Simulation summary

Within DFT-r2SCAN, the (001) face of tetragonal SrRu$_2$SiP (space group No. 107) (P-terminated, with 2 Ru beneath and, on the other side, Sr-terminated, with Si beneath) is found to have a mean E$_{surf}$ of 1.03 J/m² and an isotropic part of the mean tensile surface stress of 0.1 N/m.
Within r2SCAN+rVV10, Ba6RhAu (space group C2/m) is found to have a cell volume per atom of 50 A^3/atom.